{"formula": "Ti at the coincidence interface between Ru(0001) and bilayer graphene", "case": "0.82 nm² per solute atom, 13:16 coincidence of surface unit cells, 13.9° in-plane rotation, strain in graphene of -1% and -1%", "xc": "r2SCAN+rVV10", "remark": "the same calculation in r2SCAN missed its lab check; an idealized interface, with no sites tried inside the graphene", "change in ideal cleavage energy per impurity atom with the impurity staying on graphene (Rice–Wang, negative if weakening) [eV]": 5.45, "change in the ideal work of separation per unit area, solute on the graphene side of the fracture [J m⁻²]": 1.07}